a free-standing (001) film of 6 cation layers cut from polar orthorhombic (Pca21) ZrO2, polar axis c, 1×2 cell, with 2 × (OH⁻ added on the positive face and H⁺ added on the negative face), doped with 1 N for O and 1 F for O per 53 Å² cell, dopants in the outermost cation layer at the polarization's negative face | one-shot HSE06 on r2SCAN+rVV10 orbitals and geometries (remark: the same calculation in r2SCAN+rVV10 missed its lab check) | segregation energy (mid-slab reference, negative values favourable): -1.486 eV per N
zinc blende AlAs (space group F-43m), carbon dopant on an arsenic site complexed with an oxygen dopant on an arsenic site, charge 0, Cs symmetry, local vibrational mode: the highest of 12 found about its light atoms, mainly a stretch of Al-C | HSE06 at r2SCAN's lattice (remark: further local modes may be missing) | harmonic mode frequency ω (64-site supercell, Brillouin zone sampled at one point): 690 cm⁻¹
fluorinated m-ZrO₂(-111), F areal density 18.0 × 10¹⁴ cm⁻², reaction Zr* + F* + H2O(g) → Zr(OH)* + HF(g) at a top Zr atom (originally bonded to 6 F; already out on the surface, 6.4 Å from its lattice site), rebuilt surface geometry, in-plane cell area 1.33 nm² | HSE06-D3(BJ)//r2SCAN+rVV10 (remark: not checked against measurements; includes a rearrangement of the surface; the surface has many rebuilt forms, and lower ones may exist; the surface is metastable, as it has a lower form) | reaction energy of the ligand uptake step: 0.46 eV
Cl loss from adsorbed SiH₃Cl to give SiH₃* and Cl* on the Ni/Si termination of NiSi(111) after preadsorption of 2.6 PF₃/nm², supercell area of 1.16 nm² | r2SCAN+rVV10//rev-vdW-DF2 (remark: the same calculation in rev-vdW-DF2 missed its lab check on clean surfaces' barriers) | Ea,rev (from separately adsorbed products): 2.24 eV
zinc blende AsGa, carbon dopant on an arsenic site complexed with a tin dopant on a gallium site, charge 0, C3v symmetry, local vibrational mode: the 2nd highest of 2, mainly a stretch of Sn-C | RPBE at r2SCAN's lattice | harmonic mode frequency ω (64-site supercell, Brillouin zone sampled at one point): 521 cm⁻¹
O vacancy near the interface of nitrided SiO2 on 4H-SiC(11-20), at a depth of 2.6 Å in amorphous SiO₂ from interface 1, 2-fold coordinated by Si | HISS (remark: one site in one model; one charge is only metastable; a charge may be bound only by the small cell; the same calculation in HSE06 missed its lab check) | Et − Ev (+1/0), 4H-SiC: -1.14 eV
otherwise hydrogen-covered germanium (110) face, band of the Ge-H stretch of GeH bonded to three Ge (one mode per cell) beside the reacting site before the step PH3(g) → PH2* + H* (at two bonded surface atoms (bare Ge and bare Ge)), 1.4 nm² surface cell | r2SCAN+rVV10 (remark: not checked against measurements) | infrared intensity per cell for polarization perpendicular to the surface: 17 km/mol
Ta(cyclo[CCHCHCHCH])Cp adsorbed on N-terminated ε-TaN(10-11) | rev-vdW-DF2 (remark: an adsorbate's ring lies on the surface, and has nearly left its metal) | intramolecular C–H bond length of the adsorbed species: 1.14 Å